Within r2SCAN meta-GGA, AlInO3 [Pnma] is found to have a ρ of 6.45 g/cc, an energy relative to the most stable decomposition products of 48 meV per atom and a cohesion energy of 5.43 eV per atom.